| Compound | Symmetry | Method | Density [g/cm³] | Energy above competing phases [meV/atom] |
|---|---|---|---|---|
| V$_2$CoO$_6$ | C2/c, monoclinic | r²SCAN+U | 4.57 | 11 |